hexagonal CdS(10-10) grown on Ga2Te5(100); r2SCAN+rVV10 with HSE06 band edges; valence band step from Ga2Te5 to CdS -0.414 eV; conduction band step from Ga2Te5 to CdS 0.282 eV
AlMg2CuS4 in Pmn21; DD-r2SCANH with spin-orbit coupling; DD-r²SCANH E_g(min. direct) − E_g(fundamental) 0.00 eV
Cr3Si(110)/CuAl2(211); r2SCAN+rVV10; work of separation per unit area 4.38 J/m²; shortest distance across the interface 2.45 Å; contact potential difference V_CPD 0.0230 eV
Al(111)/hexagonal Si3N4(0001); r2SCAN+rVV10; shortest distance across the interface 1.90 Å; interface dipole Δ -0.619 eV
Sb3Al on an amorphous Al2O3 substrate; r²SCAN (remark: a learned potential made the glass; this method failed a lab check: effective work function on HfO₂); eWF 4.30 eV
TaB2(10-12)/BP(100), coincidence cell 2; r2SCAN+rVV10; shortest distance across the interface 1.96 Å; interface dipole Δ -0.618 eV
ZrTe3(001)/SrMg2Sb2(0001); r2SCAN+rVV10; shortest distance across the interface 2.91 Å; interface dipole Δ 0.806 eV
In(001)/single-layer PdSe2 contact; r2SCAN+rVV10 (remark: the sheet didn't stay whole); unrelaxed work of separation W_sep 0.696 J/m²; interfacial separation d_int 2.59 Å; work function Φ of the contact 4.05 eV; E_vac(with sheet) − E_vac(without sheet) 0.519 eV
Hf(0001)/Sr-terminated SrHfO3(010) interface; r2SCAN+rVV10; equilibrium interface separation d_eq 2.52 Å
Al contact on Ge(100); r²SCAN; interfacial energy 0.821 J/m²
InAs(110) grown on Ba2CaWO6(112); r2SCAN+rVV10 with HSE06 band edges; valence band step from Ba2CaWO6 to InAs 2.91 eV; conduction band step from Ba2CaWO6 to InAs -1.04 eV
Si3Ge(112) [diamond structure (110)]/InBr(110); r2SCAN+rVV10; work of separation per unit area 1.03 J/m²; shortest distance across the interface 2.32 Å; interface dipole Δ -0.0677 eV
palmierite-type Ba3Nb2O8 in R-3m, (01-12) surface; r²SCAN; surface energy σ 0.66 J/m²
MgCl2(0001)/tetragonal GeO2(110); r2SCAN+rVV10; work of separation per unit area 0.233 J/m²; shortest distance across the interface 3.05 Å; interface dipole Δ -0.00231 eV
β-Al0.25In0.5Ga1.25O3/β-Al0.75In0.25GaO3, pseudomorphic on β-Al0.75In0.5Ga0.75O3(−201); a dielectric-dependent hybrid+SOC; conduction band step from β-Al0.25In0.5Ga1.25O3 to β-Al0.75In0.25GaO3 0.422 eV; calculated band gap E_g of β-Al0.25In0.5Ga1.25O3 4.63 eV; calculated band gap E_g of β-Al0.75In0.25GaO3 5.30 eV
Pnma Ni2Si(001) on R-3c InF3(10-14); r2SCAN+rVV10 (remark: this method failed a lab check: work of separation); work of separation per unit area 1.95 J/m²
Zn2BeP2 in P42/nmc; r²SCAN; modulus of rigidity 55 GPa; elastic modulus (E) 133 GPa
Sc6GaBi in P4/mmm; r2SCAN+rVV10; calculated E_g 0.00 eV
hexagonal BN(0001)/SeO2(100); r2SCAN+rVV10; work of separation per unit area 0.275 J/m²; shortest distance across the interface 2.62 Å; interface dipole Δ -0.0605 eV
Cu(111)/Ni2Ge(101), coincidence cell 3; r2SCAN+rVV10; work of separation per unit area 3.05 J/m²; shortest distance across the interface 2.32 Å; contact potential difference V_CPD 0.0858 eV
FeAl3Si2(001)/ZnTe(100); r2SCAN+rVV10; shortest distance across the interface 2.44 Å; interface dipole Δ 0.891 eV
I4/mmm Gd2BiO2(101) on F-43m BeS(110); r2SCAN+rVV10 with HSE06 band edges (remark: this method failed a lab check: a barrier's change between two metals on one substrate; 4f levels left out); n-type barrier height 0.748 eV; p-type barrier height 3.33 eV
Mo3B2(201)/CuAlTe2(110); r2SCAN+rVV10 (remark: this method failed a lab check: work of separation); work of separation per unit area 1.74 J/m²
In0.3125Ga0.6875As0.4375P0.5625/In0.4375Al0.375Ga0.1875P, pseudomorphic on GaAs(001); HSE06+SOC; conduction band step from In0.3125Ga0.6875As0.4375P0.5625 to In0.4375Al0.375Ga0.1875P 0.136 eV; valence band step from In0.4375Al0.375Ga0.1875P to In0.3125Ga0.6875As0.4375P0.5625 0.474 eV; calculated band gap E_g of In0.3125Ga0.6875As0.4375P0.5625 1.54 eV; calculated band gap E_g of In0.4375Al0.375Ga0.1875P 2.15 eV
P63/mmc MnSb(10-11) on P63mc MgTe(10-10); r2SCAN+rVV10 (remark: this method failed a lab check: work of separation); work of separation per unit area 0.768 J/m²
La2SiO5(100) grown on GdTaO4(010); r2SCAN+rVV10 with HSE06 band edges (remark: 4f levels left out); valence band step from GdTaO4 to La2SiO5 0.349 eV; conduction band step from GdTaO4 to La2SiO5 0.989 eV
YPd3(100)/SnO(001); r2SCAN+rVV10 (remark: this method failed a lab check: work of separation); work of separation per unit area 1.82 J/m²
cubic ZnS(110) grown on MgO(100); r2SCAN+rVV10 with HSE06 band edges; valence band step from MgO to ZnS -0.255 eV; conduction band step from MgO to ZnS -3.54 eV
InSe(0001) (P63/mmc) grown on InS(100); r2SCAN+rVV10 with HSE06 band edges; valence band step from InS to InSe 1.67 eV; conduction band step from InS to InSe 0.901 eV
NaBr(100)/RbH(100), coincidence cell 2; r2SCAN+rVV10; work of separation per unit area 0.174 J/m²; shortest distance across the interface 2.31 Å; interface dipole Δ 0.958 eV
V(110)/BaO(001) interface; r2SCAN+rVV10; equilibrium interface separation d_eq 2.16 Å
As2Te3(201) grown on CsAu(110); r2SCAN+rVV10 with HSE06 band edges; valence band step from CsAu to As2Te3 -0.664 eV; conduction band step from CsAu to As2Te3 -1.07 eV